Computed values

We ran r2SCAN+rVV10 on a single W adatom on the Al(111) surface whose outermost layer is one-quarter Ta (remark: the added element's arrangement is assumed) and found that its distance to the nearest Al atom (at the easiest hop's saddle) is 2.35 Å, its height above the clean surface's outermost atom (at the easiest hop's saddle) is 1.19 Å and its magnitude of its Hirshfeld spin moment (at the easiest hop's saddle) is 1.14 μB.
When an O atom (neighbours In at 2.05 Å (which has 3 O), In at 2.06 Å (5 O), In at 2.09 Å (4 O); 4.13 Å from the defect) at an O vacancy (charge +1; the missing O was bonded to 2 In and 1 Zn; nearest metals In at 2.1 Å, Zn at 2.4 Å, Zn at 2.8 Å, Zn at 3.7 Å and Ga at 4.0 Å) in amorphous InGaZnO4 of low density (4.75 g/cm³) is calculated with DFT (r2SCAN) (remark: a learned potential made the glass; this form is never the stable one in HSE06), the net s spin on the atom (in its PAW sphere) is 0.006 electrons and the net p spin on the atom (in its PAW sphere) is 0.058 electrons.
We ran DFT (LDA) on monoclinic P21/c ZrO₂ with 6.25% cation-site Na doping and 4.69% of O sites vacant for charge compensation (stress-free, one quasi-random Zr30Na2O61 cell) (remark: not checked against measurements) and found that its calculated band gap (counting any defect levels) is 3.53 eV.
We ran hybrid DFT (HSE06) on the Al_Zr-Hᵢ associate in HfZrO₄ [#7] (polar orthorhombic phase, Hf and Zr in alternate (001) planes, charge +1, spin 1/2, about C1 symmetry, nucleus: O with 1 Al at 1.97 Å, 2 Hf at 2.16 to 2.27 Å and 1 Zr at 2.39 Å, 2.53 Å from the atom with the most spin) (remark: a lower, rearranged state exists) and found that its isotropic ¹⁷O hyperfine coupling a is -3.87 MHz, its axial ¹⁷O hyperfine coupling b (A∥ = a + 2b) is -3.72 MHz, its quadrupole coupling eQVzz/h of ¹⁷O is -1.32 MHz, its field-gradient asymmetry η is 0.07, its net spin on the atom (in its Voronoi cell) is 0.019 electrons and its net s spin on the atom (in its PAW sphere) is 0.001 electrons.
We ran r2SCAN ΔSCF on r2SCAN+rVV10 geometries on a surface Si atom (bonded to 3 Si, and to Pt of the adsorbate; 0.2 Å below the adsorbate-free surface's top heavy atom) beside intact adsorbed Pt(MeCp)Me3 on p(2×2) asymmetric-dimer reconstruction of clean Si(100) (coverage 0.85 per nm²) (remark: its lab check passed, but had no case like this; partly dissociated, with a bond stretched by over 18%; at best metastable, as a reacted form is lower) and found that its core-level Si 2p3/2 binding-energy shift (relative to the substrate's own line) is 0.49 eV, its initial-state part of the Si 2p3/2 shift (relative to the substrate's own line) is 0.40 eV and its final-state (screening) part of the Si 2p3/2 shift (relative to the substrate's own line) is 0.09 eV.
We ran r2SCAN-D4//ωB97X-D3(BJ) on the homogeneous gas-phase step Rh(Me-amd)(CO)₂ + F ⟶ Rh(CH₃NC(CH₃)NCH₂)(CO)₂ + HF, with Me-amd = N,N'-dimethylacetamidinate (Me-amd: N,N'-dimethylacetamidinate) (remark: the same calculation in ωB97M-V missed its lab check on transition metals' reaction enthalpies) and found that its reaction enthalpy at 298 K is -216.3 kJ/mol.
We ran hybrid DFT (HSE06) on V_O with added N near the a-Hf₀.₅Zr₀.₅O₂/a-SiO₂ interface (1.2 Å into the amorphous Hf0.5Zr0.5O2 from interface 1) (remark: one site in one model; a nearby site is lower; a lower state of another sort isn't counted; a lower structure may be missing; the passivant doesn't stay bonded at the defect; includes a wider rearrangement of the stack; an unsure charge correction; not checked against measurements) and found that its binding energy (positive if bound) relative to a free N atom (Fermi level at the VBM of amorphous Hf0.5Zr0.5O2) is 9.27 eV.
When an O atom (neighbours Ga at 1.84 Å (which has 4 O), Ga at 1.90 Å (5 O), Ga at 1.91 Å (3 O); 2.96 Å from the defect) at an O vacancy (charge 0; the missing O was bonded to 1 In and 2 Ga; nearest metals Ga at 1.3 Å, Ga at 1.7 Å, In at 2.5 Å, Ga at 3.1 Å and Ga at 3.4 Å) in amorphous InGaZnO_x (In/Ga/Zn molar ratio 1/4/1) (1 eV broadening, energy scale calibrated to ZnO's measured peak) is calculated with r2SCAN with a full core hole (remark: not checked against measurements; a learned potential made the glass), the peak cross-section of the O K-edge absorption (1st of 2 peaks) is 1.12 Mb and the peak cross-section of the O K-edge absorption (2nd of 2 peaks) is 0.98 Mb.
When a shorted capacitor of wurtzite AlN (0001) between Ti-ended TiN(111) electrodes (8 cation planes thick, rock-salt TiN strained to fit the film, abrupt single-domain model, with 1 N added for each outermost cation at its top interface, polarized toward the top interface) is calculated with r2SCAN+rVV10 (remark: the same calculation in HSE06 missed its lab check), the electron barrier (interface that the polarization points away from) is 2.19 eV, the electron barrier (interface that the polarization points toward) is 3.10 eV, the hole barrier (interface that the polarization points away from) is 2.76 eV and the hole barrier (interface that the polarization points toward) is 1.85 eV.
We ran r2SCAN+rVV10 on r2SCAN geometries on one impact of a neutral 25 eV Ar atom on (0001) face of α-quartz SiO₂ bearing 9.7 geminal Si–OH per nm², after 5.6 HF per nm² were added (incident along the normal, aimed at a point 0.1 Å from the highest Si atom, on a line that passes 0.63 Å from O 3.1 Å above the top and 0.63 Å from H 2.6 Å above the top, slab at 0 K, at the moment of the greatest force on the projectile) (remark: not checked against measurements; one trajectory, not a mean) and found that its potential energy (relative to the slab at rest and the projectile far away) is 6.94 eV.
We ran DFT (r2SCAN) on Pca2₁ Hf₀.₅Zr₀.₅O₂ with 6.25% Sn on the cation sites (clamped to the polar phase's (001) plane at -2% biaxial strain, in its own lowest orientation, one quasi-random Hf15Zr15Sn2O64 cell) (remark: not checked against measurements) and found that its energy relative to the polar Pca21 film is -19.3 meV per formula unit.
We ran DFT (r2SCAN) on an interstitial C atom close to the interface between SiO₂ and 4H-SiC(11̄00) (6.2 Å into the 4H-SiC from interface 2, bonded to 1 C + 2 Si at charge +2, bonded to 4 Si at charge -2) (remark: one site in one model; the defect moves or rebonds away from this site; its depth differs with its charge; the same calculation in HSE06 missed its lab check) and found that its effective correlation energy U (charge -1) is 0.52 eV.
When a free-standing 1.8 nm thick (10-10) film of Ni2Al3 [P-3m1] (16 atomic layers, both faces Al-terminated, 300 K, current along [1-210]) is calculated with PBEsol on rescaled r2SCAN geometries (remark: not checked against measurements), the ballistic conductance per width (Fermi level shifted by -0.2 eV) is 12.2 G₀/nm, the ballistic conductance per width (Fermi level shifted by -0.1 eV) is 11.5 G₀/nm, the ballistic conductance per width (Fermi level shifted by +0.1 eV) is 12.3 G₀/nm and the ballistic conductance per width (Fermi level shifted by +0.2 eV) is 12.4 G₀/nm.
We ran harmonic transition-state theory on r2SCAN+rVV10//rev-vdW-DF2 on the reaction Ru(acac)2(CO)2* → Ru(acac)2(CO)* + CO* on Ru/Si-terminated CsCl-type RuSi(110) (acac: acetylacetonate) (remark: the same calculation in rev-vdW-DF2 missed its lab check on barriers) and found that its log10 of the forward rate constant in s⁻¹ (300 °C) is 11.0 and its log10 of the forward rate constant in s⁻¹ (400 °C) is 11.4.
We ran TASK on near-interface O vacancy in Al₂O₃/In₀.₅Ga₀.₅As(110) (3.3 Å into the amorphous Al2O3 from interface 2, the lower (110) face of In0.5Ga0.5As against Al2O3, at a site bonded to 3 Al) (remark: one site in one model; shallow levels aren't counted) and found that its stable charge across the gap of In0.5Ga0.5As is 0.00 e.
When polar orthorhombic (Pca21) ZrO2 with Nb on 6.25% of the cation sites and N on 3.12% of the anion sites (stress-free, one quasi-random Zr30Nb2O62N2 cell, uniform polarization reversal through the tetragonal structure) is calculated with DFT (LDA) (remark: the same calculation in r2SCAN+rVV10 missed its lab check; real films switch at far lower fields), the intrinsic coercive field from the path's steepest slope (forward) is 10.0 MV/cm and the intrinsic coercive field from the path's steepest slope (backward) is 10.8 MV/cm.
When In-O bond breaking by H₂O₂(aq), without O-O scission, in In₂O₃ modeled as an In(OH)F(H₂O)-OIn(OH)₂(H₂O) cluster (3 further explicit waters, etchant at 1 mol/L, a path on which the metal first binds the new group) is calculated with ωB97M-V/SMD//B3LYP-D4 (remark: this method missed its lab check; the metal has fewer neighbors than in many solids, so may react far more easily than its film; the metal may hold too few waters; ωB97M-V's barriers on metals are below measured ones; forms with a further bridge, which can be much lower, were left out), the Gibbs energy barrier at 25 °C (largest rise from the reactants or any minimum reached first, even off the path) is 48.4 kJ/mol and the log10 of the Eyring rate per bond in s⁻¹ (25 °C, 1 mol/L of etchant) is 4.3.
We ran HISS on V_Ga + H near the SiO₂/GaN interface (polar faces) (3.3 Å into the GaN from interface 1, the Ga face, (0001), of GaN against SiO2) (remark: one site in one model; a metastable level in HSE06; the defect moves or rebonds away from this site; the same calculation in HSE06 missed its lab check) and found that its transition level above valence band of GaN (+3/+2) is 1.40 eV.
We ran rev-vdW-DF2 on the reaction Ir(MeCp)(chd)* → Ir(cyclo[C(CH2)CHCHCHCH])(chd)* + H* on Ir(211) precovered with 5.5 H per nm² (1.82 nm² cell, chd: 1,3-cyclohexadiene) (remark: this method missed its lab check on clean surfaces' barriers; it binds differently on the clean surface) and found that its energy of the transition state less that on the clean surface, both relative to the gas is 0.50 eV.
When an O vacancy near the interface of HfO2/SiO2 on Si(001) (model 2) (0.5 Å into the amorphous SiO2 from interface 1, the upper (001) face of Si against SiO2, total charge 0, reaction: Si-Si + H2O → Si-OH + H-Si) is calculated with HISS + transition-state theory with a kT/h prefactor (remark: one path at one site in one model; the bonds that change differ from those named; not checked against measurements), the log10 of the zero-point-corrected forward rate per second (at 125 °C) is -19.7, the log10 of the zero-point-corrected forward rate per second (at 400 °C) is -6.1, the log10 of the zero-point-corrected reverse rate per second (at 125 °C) is -19.9 and the log10 of the zero-point-corrected reverse rate per second (at 400 °C) is -6.2.
When the reaction As-Se + NH3 → As-NH2 + H-Se of one molecule with one As-Se bond in As₂Se₃ in the amorphous state (at the bond with the lowest transition state found) is calculated with r2SCAN+rVV10 (remark: barely checked against measurements; a learned potential made the glass; probably about 0.2 eV too low, to judge by coupled cluster on molecules), the activation barrier (from the molecule's lowest state beside the bond) is 0.99 eV.
When RuCl₂(CO)₃(ads) on RuAl(110) with Al/Ru termination is calculated with detailed balance with unit sticking on r2SCAN+rVV10//rev-vdW-DF2 (remark: the same calculation in rev-vdW-DF2 missed its lab check on binding energies; the slab's lower magnetic state isn't used), the log10 of the desorption rate constant in s⁻¹ (200 °C) is -39.5, the log10 of the desorption rate constant in s⁻¹ (300 °C) is -29.2 and the log10 of the desorption rate constant in s⁻¹ (400 °C) is -22.0.
When the reaction Al(HCOO)3* → Al vacancy + Al(HCOO)3(g) at a top Al atom (originally bonded to 5 F) on α-AlF3(11-20) (1.39 nm² cell) is calculated with rev-vdW-DF2//r2SCAN+rVV10 (remark: not checked against measurements; a state may be metastable), the desorption energy of the etch product is 5.30 eV.
We ran r2SCAN+rVV10 on a free-standing (110) film of 6 cation layers cut from rutile (P42/mnm) SnO2 (2×1 cell, bare, doped with 2 In for Sn and 1 O vacancy per 43 Å² cell, dopants in the second cation layer) (remark: not checked against measurements) and found that its mean change on doping in the bond vectors of cation layer 1 (counted from the face near the dopants) is 0.18 Å, its mean change on doping in the bond vectors of cation layer 2 (counted from the face near the dopants) is 0.48 Å, its mean change on doping in the bond vectors of cation layer 3 (counted from the face near the dopants) is 0.05 Å, its mean change on doping in the bond vectors of cation layer 4 (counted from the face near the dopants) is 0.02 Å, its mean change on doping in the bond vectors of cation layer 5 (counted from the face near the dopants) is 0.01 Å and its mean change on doping in the bond vectors of cation layer 6 (counted from the face near the dopants) is 0.01 Å.
When Cu on B's site in BN [F-43m] (charge 0, spin 1, about C2v symmetry, nucleus: Cu with 4 N at 1.79 to 1.82 Å, part of the defect and with the most spin) is calculated with PBEsol on HSE06 geometries, the net spin on the atom (in its Voronoi cell) is 0.679 electrons.
We ran TASK on r2SCAN+rVV10 geometries on a metal-ferroelectric-metal stack of (111)-oriented Pca2_1 Hf₀.₅Zr₀.₅O₂ and Pt(111) electrodes at zero bias (6 cation planes thick, ordered alloy, fcc Pt strained to fit the film, abrupt single-domain model, polarization counted from cubic fluorite, with 1 O added for each outermost cation at its top interface, polarized away from the top interface) (remark: the same calculation in HSE06 missed its lab check; an electrode reconstructed) and found that its electron barrier (interface that the polarization points away from) is 3.62 eV, its electron barrier (interface that the polarization points toward) is 2.86 eV, its hole barrier (interface that the polarization points away from) is 1.68 eV and its hole barrier (interface that the polarization points toward) is 2.44 eV.
We ran r2SCAN+rVV10//rev-vdW-DF2 on the reaction SiH3Cl* → SiH2Cl* + H* on Si-terminated TaSi2(10-12) precovered with 7.9 CH3 per nm² (1.53 nm² cell) (remark: not checked against measurements; the surface itself rearranges; an adsorbed state may be short-lived; it may split as it lands; the layer has a lower arrangement that the search missed) and found that its reaction energy (each species adsorbed separately) is -1.15 eV.
We ran optB88-vdW on rev-vdW-DF2 geometries on an ordered monolayer of the phosphonic acid C12H24F3O3P (R-PO(OH)2 → RPO3H* + ½ H2, R = 12,12,12-trifluorododecyl) on bare Ag(111) (remark: not checked against measurements; a small difference, which magnifies errors) and found that its reaction energy per added molecule (on going from 3.47 to 3.97 per nm², negative if favourable) is -3.3 eV and its reaction energy per added molecule (on going from 3.97 to 4.63 per nm², negative if favourable) is -2.3 eV.
When the reaction N-SiHCl2* + NH2 → N-SiCl2* + NH3 (hydrogen abstraction by a radical; following N-H* + SiHCl3 → N-SiHCl2* + HCl; the grafted Si is bonded to one NH of the surface) on NH₂/NH-terminated β-Si₃N₄(0001) (6.0 and 6.0 nm⁻², respectively) (1.50 nm² cell) is calculated with r2SCAN+rVV10, the zero-point correction to the activation barrier (from the adsorbed state) is -0.01 eV, the zero-point correction to the transition-state energy (relative to the separated reactants) is 0.03 eV and the zero-point correction to the reaction energy (from the separated reactants to the separated products) is 0.16 eV.
When a Ti atom (in C4H12N2Ti; bonded to 2 N, and to 4 Cu of the surface) of the adsorbed product of the step Ti(NMe2)3* → Ti(NMe2)2* + NMe2* (earlier: Ti(NMe2)4 dissociates at its bond to NMe2) on adsorbate-free Cu (111) facet (coverage 1.14 per nm²) is calculated with PBEsol ΔSCF on r2SCAN+rVV10 geometries (remark: not checked against measurements; the product may have lower forms; less sure for a transition metal in a compound), the core-level Ti 2p3/2 binding-energy shift (relative to Ti bonded to 4 N in gaseous Ti(NMe2)4, after adding the adsorbate-free surface's work function) is -0.66 eV.
We ran optB86b-vdW on r2SCAN geometries on Sc migration by the vacancy mechanism in Rh [Fm-3m] (on Rh's site, paired with a vacancy of Rh) (remark: not checked against measurements) and found that its migration barrier (in all three dimensions) is 1.81 eV, its top of the highest hop in which the guest moves (above the lowest guest-vacancy pair) is 0.69 eV and its solute-vacancy binding energy (positive if they attract) is 0.14 eV.
We ran r2SCAN with a full core hole on an O atom (neighbours Ga at 1.84 Å (which has 4 O), Zn at 2.04 Å (5 O), Zn at 2.17 Å (4 O), In at 2.22 Å (4 O); 2.71 Å from the defect) at an O vacancy (charge 0; the missing O was bonded to 2 In and 2 Zn; nearest metals In at 1.6 Å, In at 1.8 Å, Zn at 2.3 Å, Zn at 2.5 Å and Zn at 3.2 Å) in amorphous InGaZnO_x (In/Ga/Zn molar ratio 3/1/1) (1 eV broadening, energy scale calibrated to ZnO's measured peak) (remark: not checked against measurements; a learned potential made the glass; includes a lasting rearrangement of the glass) and found that its peak cross-section of the O K-edge absorption (1st of 3 peaks) is 0.98 Mb, its peak cross-section of the O K-edge absorption (2nd of 3 peaks) is 0.77 Mb and its peak cross-section of the O K-edge absorption (3rd of 3 peaks) is 0.58 Mb.